Computed values

Pd6Au5In (space group Immm) by r2SCAN meta-GGA → DOS at the Fermi level 0.28 per eV per atom
Ca2In7Sn2 (space group C2/m) by r2SCAN meta-GGA → elastic tensor component C46 2.4 GPa
YAu5 (space group P-62m) by r2SCAN meta-GGA → ε_2 at 0.5 eV excluding the intraband (Drude) term 59, ε_2 at 0.75 eV excluding the intraband (Drude) term 42, ε_2 at 1 eV excluding the intraband (Drude) term 28, ε_2 at 1.25 eV excluding the intraband (Drude) term 20, ε_2 at 1.5 eV excluding the intraband (Drude) term 13, ε_2 at 2 eV excluding the intraband (Drude) term 13
CrZn8 (space group I4/mmm) by r2SCAN meta-GGA → volume-normalized absorption cross section of a small nanosphere in water (400–700 nm) 12 μm²/μm³, volume-normalized absorption cross section of a small nanosphere in water (700–1350 nm) 2.5 μm²/μm³